Calculated properties

| Formula | Symmetry | Case | Theory | Remark | top zone-centre optical mode [1/cm] |
|---|---|---|---|---|---|
| Al2B2AsBi3 | C2, #5 | - | SevenNet-0 (machine-learned potential) | without LO-TO splitting | 572 |
| In2GaAsSb2 | P3m1, #156 | biaxial ε∥ = -1.5%, (0001) plane | r2SCAN | without LO-TO splitting | 224 |